Computed values

a-LaO₀.₉₁N₀.₃₉–4H-SiC interface by r2SCAN with hybrid band edges (remark: a learned potential made the glass) -> VBO (4H-SiC relative to LaO0.91N0.39) 0.0880 eV